Calculated properties

Formula  Space group  Theory  Result
K₅InMo₄O₁₆  No. 15  r2SCAN  nearest neighbours (Mo–O) 1.72 Å; nearest neighbours (In–O) 2.14 Å; nearest neighbours (K–O) 2.57 Å
La₄SnAs₂Te  No. 10  r²SCAN+rVV10  nearest neighbours (La–As) 3.07 Å; nearest neighbours (La–Sn) 3.23 Å; nearest neighbours (La–Te) 3.26 Å
Cs₃Yb(SO₄)₃  No. 9  r2SCAN  nearest neighbours (S–O) 1.46 Å; nearest neighbours (Yb–O) 2.19 Å; nearest neighbours (Cs–O) 3.06 Å
CaAg₅Ga₇  No. 44  r2SCAN  nearest neighbours (Ga–Ga) 2.60 Å; nearest neighbours (Ag–Ga) 2.67 Å; nearest neighbours (Ca–Ga) 3.20 Å
Cr4InAlC2  P-6m2  r2SCAN  nearest neighbours (Cr–C) 2.01 Å; nearest neighbours (Cr–Al) 2.74 Å; nearest neighbours (Cr–In) 2.90 Å
ZrRh₂Cu  No. 225  r2SCAN  nearest neighbours (Rh–Cu) 2.69 Å; nearest neighbours (Zr–Rh) 2.69 Å
Eu₃PaO₆  No. 148  r2SCAN  nearest neighbours (Pa–O) 2.19 Å; nearest neighbours (Eu–O) 2.37 Å
ScTaVO₆  No. 102  r²SCAN+U  nearest neighbours (V–O) 1.91 Å; nearest neighbours (Ta–O) 1.97 Å; nearest neighbours (Sc–O) 2.06 Å
RbHBrF  Cm  r²SCAN+rVV10  nearest neighbours (H–F) 0.98 Å; nearest neighbours (H–Br) 2.00 Å; nearest neighbours (Rb–F) 2.77 Å
La₆Pt₃C  No. 14  r2SCAN  nearest neighbours (La–C) 2.59 Å; nearest neighbours (La–Pt) 2.89 Å
CsFeIrO₆  No. 149  r²SCAN+U  nearest neighbours (Ir–O) 1.87 Å; nearest neighbours (Fe–O) 1.99 Å; nearest neighbours (Cs–O) 3.06 Å
NaBiIn₄S₈  No. 160  r²SCAN+rVV10  nearest neighbours (In–S) 2.51 Å; nearest neighbours (Na–S) 2.57 Å; nearest neighbours (Bi–S) 2.68 Å
LaPdAuGe₂  No. 129  r2SCAN  nearest neighbours (Pd–Ge) 2.46 Å; nearest neighbours (Au–Ge) 2.66 Å; nearest neighbours (La–Ge) 3.33 Å
NaOsO₄  No. 88  r2SCAN  nearest neighbours (Os–O) 1.74 Å; nearest neighbours (Na–O) 2.44 Å
BaMgSiS4  P21/m  r2SCAN  nearest neighbours (Si–S) 2.09 Å; nearest neighbours (Mg–S) 2.45 Å; nearest neighbours (Ba–S) 3.21 Å
La₂MnIr₃As₄  No. 115  r2SCAN  nearest neighbours (Ir–As) 2.46 Å; nearest neighbours (Mn–As) 2.58 Å; nearest neighbours (La–As) 3.27 Å
Ba₄CeZr₃O₁₂  No. 229  r2SCAN  nearest neighbours (Zr–O) 2.06 Å; nearest neighbours (Ce–O) 2.20 Å; nearest neighbours (Ba–O) 3.02 Å
La₂MnScSe₅  No. 36  r2SCAN  nearest neighbours (Mn–Se) 2.44 Å; nearest neighbours (Sc–Se) 2.70 Å; nearest neighbours (La–Se) 3.05 Å
Tl3GdI6  C2  r²SCAN+rVV10  nearest neighbours (Gd–I) 3.05 Å; nearest neighbours (Tl–I) 3.38 Å
Pd5Au2Zn  I4/mmm  r2SCAN  nearest neighbours (Pd–Au) 2.79 Å; nearest neighbours (Pd–Pd) 2.79 Å; nearest neighbours (Pd–Zn) 2.79 Å
VBrF  No. 12  r²SCAN+U+rVV10  nearest neighbours (V–F) 2.08 Å; nearest neighbours (V–Br) 2.62 Å
vanadium aluminium carbide  No. 160  r2SCAN  nearest neighbours (V–C) 2.01 Å; nearest neighbours (V–Al) 2.72 Å
Li₂AgNbS₄  No. 31  r2SCAN  nearest neighbours (Nb–S) 2.28 Å; nearest neighbours (Li–S) 2.45 Å; nearest neighbours (Ag–S) 2.54 Å
Sc6Ge2SiTe3  C2/m  r2SCAN  nearest neighbours (Sc–Si) 2.72 Å; nearest neighbours (Sc–Ge) 2.73 Å; nearest neighbours (Sc–Te) 2.99 Å
Ta₃Rh₇  No. 12  r2SCAN  nearest neighbours (Ta–Rh) 2.64 Å
NbVNiPt  No. 47  r2SCAN  nearest neighbours (Nb–V) 2.66 Å; nearest neighbours (Ni–Pt) 2.66 Å
C₂₈H₂₂N₂Nd₂O₁₈  No. 2  r²SCAN+rVV10  nearest neighbours (H–O) 0.97 Å; nearest neighbours (H–C) 1.08 Å; nearest neighbours (C–O) 1.24 Å; nearest neighbours (C–C) 1.36 Å; nearest neighbours (N–C) 1.36 Å; nearest neighbours (Nd–O) 2.43 Å
RuAs₃O₉  No. 2  r2SCAN  nearest neighbours (As–O) 1.65 Å; nearest neighbours (Ru–O) 2.01 Å
Fe₂Co₂Ni  No. 139  r2SCAN  nearest neighbours (Fe–Co) 2.41 Å; nearest neighbours (Fe–Ni) 2.47 Å
Sc₄PBr₅  No. 12  r²SCAN+rVV10  nearest neighbours (Sc–P) 2.43 Å; nearest neighbours (Sc–Br) 2.71 Å
LiTlNd₂Mo₄O₁₆  No. 15  r2SCAN  nearest neighbours (Mo–O) 1.73 Å; nearest neighbours (Li–O) 2.01 Å; nearest neighbours (Nd–O) 2.37 Å; nearest neighbours (Tl–O) 2.77 Å
Cr₂Ti₃V(PO₄)₆  No. 1  r²SCAN+U  nearest neighbours (P–O) 1.50 Å; nearest neighbours (Ti–O) 1.86 Å; nearest neighbours (V–O) 1.94 Å; nearest neighbours (Cr–O) 2.11 Å